Crystal & Symmetry & System & Theory & Remark & Result \\
\hline
the gas-phase dissociative electron attachment e⁻ + WHF3 → WHF2⁻ + F & - & - & ωB97M-V//ωB97X-D3(BJ) & not checked against measurements; a ground state's spin is unsure & thermodynamic threshold energy at 0 K 4.41 eV \\
P21/c HfO₂ co-doped with 6.25% Al and 3.12% Ti on the cation sublattice, charge-compensated by vacancies on 1.56% of O sites & - & fully relaxed Hf₂₉Al₂TiO₆₃ supercell, one special quasi-random structure & r2SCAN+rVV10 & - & average QTAIM atomic charge of Al 2.59 e; average QTAIM atomic charge of Hf 2.72 e; average QTAIM atomic charge of Ti 2.35 e; average QTAIM atomic charge of O -1.37 e \\
(allyl)(cyclopentadienyl)palladium adsorbed on α-cristobalite SiO2(101) with 4.9 single silanols per nm² & - & molecular adsorption, coverage 0.61 nm⁻² & ωB97M-V//r2SCAN+rVV10 & the same calculation in r2SCAN+rVV10 missed its lab check & ΔE_ads (negative means binding) -0.79 eV \\
S vacancy in free-standing puckered monolayer SnS & - & - & rev-vdW-DF2 & its spin or shape changed in this method; such values missed their lab check & transition level ε(+/0) measured from the VBM 0.38 eV; donor ionization energy (+/0) 1.12 eV; CTL (+1/0) w.r.t. vacuum -4.41 eV \\
tetragonal (P42/nmc) HfO2 with Si on 6.25% of the cation sites, with the dopants filling adjacent cation planes in turn, normal to the polar phase's b axis & - & stress-free, Hf30Si2O64 cell & HSE & the same calculation in r2SCAN+rVV10 missed its lab check; the tetragonal cell is distorted, and is tetragonal only on average; functionals disagree widely & mean static dielectric constant at fixed strain 24.5; minimum principal static dielectric constant (clamped, constant strain) 16.9; second-largest principal static permittivity at constant strain 23.6; largest principal static relative permittivity ε^S 32.9 \\
the gas-phase dissociative ionization e⁻ + WCl5(OMe2) → WCl5 + Me2O⁺ + 2 e⁻ & - & - & r2SCAN-D4//ωB97X-D3(BJ) & not checked against measurements & thermodynamic threshold energy at 0 K 10.25 eV \\
bare Cu(111) & - & SiH3(NSi2H6) adsorbed, 0.88 nm² cell, gas at 10 Pa & transition-state theory on rev-vdW-DF2//r2SCAN+rVV10 & this method missed its lab check on desorption & log10 of the equilibrium fractional coverage of the molecular (non-dissociated) precursor state at 250 °C, ignoring its reactions -8.6 \\
gas-phase dissociative ionization e⁻ + ZrCpMe → ZrCp + CH3⁺ + 2 e⁻ & - & - & ωB97M-V//ωB97X-D3(BJ) & not checked against measurements; a ground state's spin is unsure & thermodynamic threshold energy at 0 K 12.84 eV \\
adsorbate-free Ru(0001) & - & C atom (bonded to 3 H and O; one of 4 alike) of intact adsorbed Hf(OMe)4, 0.99 nm⁻² coverage & r2SCAN ΔSCF on r2SCAN+rVV10 geometries & not checked against measurements; the hole is probably overscreened in this small cell; a charge-transfer final state, so the main line may lie higher & core-level C 1s binding-energy shift (relative to C bonded to 3 H and O in gaseous Hf(OMe)4, after adding the adsorbate-free surface's work function) -0.28 eV; final-state (screening) part of the C 1s shift (relative to C bonded to 3 H and O in gaseous Hf(OMe)4, after adding the adsorbate-free surface's work function) -1.45 eV \\
ordered PbZr₀.₅Ti₀.₅O₃ & R3m, rhombohedral & carbon replacing lead (CPb), at the 3a Wyckoff position, CN = 9 (O), d_avg = 2.77 Å, growth conditions most favourable for incorporation, Δμ(C) = -0.09 eV, Δμ(Pb) = 0 eV, zero = pure element & r2SCAN with HSE06 band edges & not checked against measurements & defect formation energy at the valence band maximum (q = +2) -1.80 eV; defect formation energy at the valence band maximum (q = 0) 3.76 eV; defect formation energy at the valence band maximum (q = -1) 7.52 eV; defect formation energy at the valence band maximum (q = -3) 12.57 eV; formation energy for E_F in the middle of the band gap 2.08 eV \\
CaSi₂ & R-3m, rhombohedral & Ca_Si-V_Si pair & RPBE + transition-state theory with r2SCAN vibrations & the same calculation in r2SCAN missed its lab check on diffusion in compounds; a lower path may exist & base-10 logarithm of the point-defect diffusivity (cm²/s) at 300 °C for migration within the basal plane -22.2 \\
SiI₃OC(CH₃)(CHC(CH₃)(O))_ad → acac_ad + SiI₃_ad on CoSi₂(111) (Si termination) & - & acac: acetylacetonate & RPBE//rev-vdW-DF2 & not checked against measurements; a lower, chelated state may have been missed & ΔE_rxn (species adsorbed separately) -0.96 eV \\
fluorinated monoclinic ZrO2(-111), with 18.0 F per nm² & - & reaction ZrBr* + 3 F* → Zr vacancy + ZrF3Br(g) at a top Zr atom (originally bonded to already come out onto the surface, 6.4 Å from its site, and has 6 F), in a rebuilt form of the surface, 1.33 nm² cell & HSE06-D3(BJ)//r2SCAN+rVV10 & not checked against measurements; a state may be metastable; the surface has many rebuilt forms, and lower ones may exist; the surface is metastable, as it has a lower form & energy required for desorption of the etch product 2.48 eV \\
amorphous oxide with a metal composition of In:Ga:Zn = 1:4:1 & - & In atom (bonded to 6 O at 2.10 to 2.50 Å), non-defective cell, melt-quench realization 1 & r2SCAN with semicore states & such values missed their lab check, which had only other elements; a learned potential made the glass & ¹¹⁵In quadrupolar coupling constant C_Q -250 MHz \\
near-interface Si dangling bond (back bonds: 2 N, 1 O) in Si₄O₅N₂ on Si(001) & - & 1.9 Å into the amorphous Si4O5N2 from interface 1, total charge 0, reaction: Si-H + NH3 → Si-NH2 + H2 & HSE & one path at one site in one model; a route with other bond changes is lower; an end point may not be fully relaxed; more than one step, with one saddle converged; not checked against measurements & E(TS) w.r.t. isolated passivated site (q = 0) + gas-phase NH₃ 2.38 eV \\
substitutional bismuth on an titanium site in a-Ti₄₂C₁₇N₄₁ & - & averaged over sites & RPBE on r2SCAN geometries & not checked against measurements; a learned potential made the glass; sites were chosen for an easy hop of the host's atom & E_m (hop into adjacent Ti vacancy) 0.72 eV \\
Al-terminated Al₃Ti(110) with an adlayer of Cl atoms & - & cell cross-section 1.4 nm^2 & RPBE//rev-vdW-DF2 & not checked against measurements; the surface itself rearranges; may be far too high, as forms that rebuild the surface were set aside & E_form per adsorbate (mean, 10.0 nm⁻², Cl₂(g) reference) -1.75 eV; E_form per adsorbate (mean, 11.4 nm⁻², Cl₂(g) reference) -1.59 eV; E_form per adsorbate (mean, 12.9 nm⁻², Cl₂(g) reference) -1.46 eV \\
L10 ZnPd & - & - & RPBE//rev-vdW-DF2 & not checked against measurements; counts from a falsely ferromagnetic state of an element & Gibbs formation energy at 200 °C, harmonic phonons -0.537 eV atom⁻¹; Gibbs formation energy at 300 °C, harmonic phonons -0.534 eV atom⁻¹; Gibbs formation energy at 400 °C, harmonic phonons -0.531 eV atom⁻¹ \\
pristine monoclinic HfO₂(-111) & - & surface Hf atom (bonded to 7 O, and to O of the adsorbate; 1.5 Å below the adsorbate-free surface's top heavy atom) beside reacted H2O2 (split into HO2 (on Hf) and H (on O)), 0.76 nm⁻² coverage & r2SCAN on r2SCAN+rVV10 geometries & other products may be lower & Hf Bader charge (ground state) 2.65 e; final-state Bader charge of Hf, including the core-hole charge 2.79 e \\
alpha-Ga2O3 & R-3c & As on O's site & HSE & the host's gap may be too narrow; not checked against measurements & transition level ε(3+/+) measured from the VBM 2.87 eV; transition level ε(3+/+) measured down from the CBM 1.77 eV; transition level ε(+/-) measured from the VBM 3.40 eV; transition level ε(+/-) measured down from the CBM 1.24 eV \\
adsorbed Mo(CO)₃ on the Mo–Si-terminated t-MoSi₂(110) surface (t = tetragonal) & - & - & r2SCAN+rVV10//rev-vdW-DF2 & the same calculation in rev-vdW-DF2 missed its lab check & E_form using solid Mo and CH₄, H₂O and H₂ gases as references 4.96 eV \\
GaAs & - & diffusion of the Ge_Ga-V_Ga complex, path: the lowest for long-range travel, charge -2 & GGA-PBEsol & the same calculation in r2SCAN missed its lab check & minimum eigenvalue of ΔP_ij = P_ij(saddle) − ⟨P_ij(ground state)⟩, averaged over orientations, P being the elastic dipole tensor (positive for expansion) -8.8 eV; second-largest eigenvalue of the migration dipole tensor P_sad − ⟨P_gs⟩, ground state averaged over its orientations, positive sign for dilation 3.4 eV; max. principal value of the migration dipole tensor, transition state minus orientational average of the ground state (> 0 for expansion) 7.6 eV \\
gaseous CO & - & 10 Pa in 100 Pa of N2 & unimolecular rate theory on ωB97M(2)//PBE0-D3(BJ) & the same calculation in ωB97M-V missed its lab check on main-group rates & upper-limit log10 k_tot (k_tot in s⁻¹), single-step unimolecular dissociation, all channels, 100 °C -142.8; upper-limit log10 k_tot (k_tot in s⁻¹), single-step unimolecular dissociation, all channels, 200 °C -111.2; upper-limit log10 k_tot (k_tot in s⁻¹), single-step unimolecular dissociation, all channels, 300 °C -90.6; upper-limit log10 k_tot (k_tot in s⁻¹), single-step unimolecular dissociation, all channels, 400 °C -76.1 \\
Si-terminated NiSi₂(111) with an adlayer of O atoms & - & cell cross-section 1.15 nm^2 & r2SCAN+rVV10//rev-vdW-DF2 & not checked against measurements; lies above a mixture of thinner and denser layers in rev-vdW-DF2 & E_form per adsorbate (mean, 2.6 nm⁻², O₂(g) reference) -2.57 eV \\
clean AlN(10-10) & - & surface Al atom (bonded to 4 N, and to Al of the adsorbate; 1.1 Å below the adsorbate-free surface's top heavy atom) beside intact adsorbed AlCl3, 1.08 nm⁻² coverage & HSE06 ΔSCF on r2SCAN+rVV10 geometries & its lab check passed, but had no case like this; its calibration, in a metal, may not carry over; at best metastable, as a reacted form is lower & E_B(Al 2p3/2) (adsorbate-free surface E_vac = 0, calibrated to one experimental line) 77.48 eV \\
polar orthorhombic (Pca21) Hf₀.₅Zr₀.₅O₂ with Ti on 6.25% of the cation sites & - & Hf₁₅Zr₁₅Ti₂O₆₄ SQS (one configuration), (001) film, in-plane strain +2% biaxial, single domain, long axis labelled 1, polarization axis labelled 3 with its sense taken from the fluorite parent & r2SCAN+rVV10 & not checked against measurements & stiffness tensor element c44 83 GPa; stiffness tensor element c55 60 GPa; stiffness tensor element c66 100 GPa \\
diamond cubic Si & Fd-3m & interstitial Mo, in the growth that favours it most, with chemical potentials relative to the elements of -1.41 eV for Mo & r2SCAN with HSE06 band edges & a lower state may be missing; the defect may not keep this charge in a larger cell; an unsure finite-size correction; not checked against measurements & defect formation energy at the valence band maximum (q = +3) 4.20 eV \\
H-covered Ge(001)-2×1 & - & reaction H* + H* → H2(g) (recombinative desorption) at the two atoms of one dimer (Ge-H and Si-H), 2.56 nm² cell & r2SCAN+rVV10 & other bonds change too; the surface rearranged as it relaxed & d(H–H) at the TS (bond formed) 1.02 Å; d(Ge–H) at the TS (bond cleaved) 2.08 Å; d(Si–H) at the TS (bond cleaved) 1.65 Å; lower bound on ν‡ (imaginary mode, absolute value) 931 cm⁻¹ \\
oxygen vacancy in 3:1:1 amorphous In-Ga-Zn oxide (In:Ga:Zn cation ratio) & - & - & r²SCAN & a learned potential made the glass; probably too shallow; leaves out levels buried in the valence band; some of its traps are shallow in r2SCAN, and may ionise in a larger cell & standard deviation among sites of the filled Kohn-Sham defect level, charge state 0 0.32 eV \\
low-density a-InGaZnO₄ model with ρ = 5.53 g·cm⁻³ & - & In atom (bonded to 6 O; 3.64 Å from the defect) at interstitial H (charge -1; as H on metal; nearest metals Zn at 1.7 Å, In at 1.9 Å, Zn at 3.0 Å, Ga at 3.3 Å and Ga at 3.5 Å) & r²SCAN & not checked against measurements; a learned potential made the glass; usually not the lowest form at this charge; without the cell's charged background, about 0.2 eV higher per unit of positive charge; with the core hole its sign may differ & initial-state In 1s binding energy relative to the average for indium in the defect-free film 0.00 eV; initial-state In 1s core-level binding energy shift relative to the same atom in the defect-free structure -0.13 eV \\
ZnO & P6₃mc, hexagonal & Sc_Zn at the (10-10) IDB* inversion domain boundary, defect charge of +1 & r²SCAN & not checked against measurements & ΔE_seg (site adjacent to the fault plane, nearest position, negative = segregation favored) 0.004 eV; E_seg at the most stable site near the fault, negative for binding -0.064 eV \\
non-crystalline Na₂Si₂O₅ & - & reaction Si-O + H2O → Si-OH + H-O of one molecule with one Si-O bond, local environment of one typical 1.63 Å bond: 4 O around the attacked Si, 2 Si and 1 Na around the leaving O, whose remaining bonds make 117° and 122° with that bond & r2SCAN+rVV10 & barely checked against measurements; a learned potential made the glass; other bonds change too; probably about 0.2 eV too low, to judge by coupled cluster on molecules; the search is unsure in glasses with a metal; the highest of 2 saddles; a higher saddle may lie on the way & E_TS (vs. free gas + empty glass) 1.18 eV \\